Computed values

PET-MAD-S 1.6 (machine-learned potential) predicts that Mg2Au2Ga (P4/mbm) has a compression modulus of 78 GPa.

CHGNet 0.3.0 (machine-learned potential) gives orthorhombic Ti-Mn-Fe-Pt compound TiMnFePt (Pmmm, #47) (uniaxial [001] strain of -1.2%) an average volume per atom of 13.7 A^3/atom.

GGA-PBEsol gives rhombohedral sodium mercury manganese chloride Na₂HgMnCl₆ (R3, #146) (AFM stacking of FM (0001) layers) a maximum local spin moment of 4.326 Bohr magnetons and a ΔE vs. FM start of -23.48 meV per Mn atom.

rev-vdW-DF2 gives In2SeS (P-3m1) a frequency of the lowest Γ-point optical mode (negative values denote imaginary frequencies) of 17.66 cm⁻¹.

HSE06 hybrid DFT predicts that rhombohedral GeSi₆C₃ (R3m, #160) (at p = 4.5 GPa) has an electronic density of states near the Fermi level (within about 0.2 eV) of 0.212 states/eV per atom.

GGA-PBEsol predicts that orthorhombic Nb-Mo-Fe-Ni compound Nb₈Mo₆FeNi (Fmmm, #69) (at p = 3 GPa) has an average volume per atom of 15.5 A^3/atom.

MACE-MPA-0 (machine-learned potential) gives tetragonal Pt-Cu-Ag compound Pt₈CuAg (P4/m, #83) an average volume per atom of 15.4 A^3/atom.

GFN1-xTB (tight binding) gives tetragonal V-Rh compound VRh₈ (I4/mmm, #139) a frequency of the lowest Γ-point optical mode (negative values denote imaginary frequencies) of 91.28 cm⁻¹.

rSCAN predicts that orthorhombic Y-Ni-Cu compound YNiCu (Pmma, #51) has an electronic density of states near the Fermi level (within about 0.2 eV) of 0.609 states/eV per atom.

r2SCAN meta-GGA gives hexagonal lutetium zinc silicide Lu₃Zn₄Si₂ (P6̄2m, #189) an electronic density of states near the Fermi level (within about 0.2 eV) of 0.333 states/eV per atom, a Voigt–Reuss–Hill shear modulus of 70.80 GPa, an isotropic Young's modulus in the Voigt–Reuss–Hill (VRH) scheme of 170.4 GPa, an elastic constant C11 of 170.8 GPa, an elastic constant C12 of 48.42 GPa and an elastic constant C13 of 61.81 GPa.

r2SCAN meta-GGA predicts that rhombohedral tantalum lead carbide Ta₅Pb₂C₃ (R3̄m, #166) (same cell size and shape as Ta₅Al₂C₃) has an electronic density of states near the Fermi level (within about 0.2 eV) of 0.371 states/eV per atom.

r²SCANh gives monoclinic Zn₄Pb₄Se₂Te₃S₃ (Pm, #6) (same cell size and shape as Pb₄Sn₄Se₂Te₃S₃) (remark: doubtful: a control may not isolate what it is meant to, or may not be quite as described) a calculated minimum vertical band gap of 1.285 eV.